First-principles data

With r2SCAN on HSE06 geometries, we obtain for a C interstitial (Cᵢ) in diamond (C) (charge -1, spin 1/2, about C2v symmetry, nucleus: C with 4 C at 1.49 to 1.56 Å, 2.21 Å from the atom with the most spin, mean of 4 alike) (remark: in a test radical the isotropic part was over 25% off the all-electron value) an isotropic ¹³C hyperfine coupling constant of 41.7 MHz and a b(¹³C) (where A∥ = a + 2b) of 3.29 MHz.
With DD-PBE0 on HSE06 geometries, we obtain for Ti at an interstitial site (Tiᵢ) in 4H-SiC in No. 186 (4H polytype, charge +2, spin 1, about C3v symmetry, nucleus: C with 4 Si at 1.85 to 1.89 Å, 3.96 Å from the atom with the most spin, mean of 3 alike) an isotropic ¹³C hyperfine coupling constant of 7.87 MHz, a b(¹³C) (where A∥ = a + 2b) of 0.71 MHz and a Voronoi spin population of the atom of 0.012 electrons.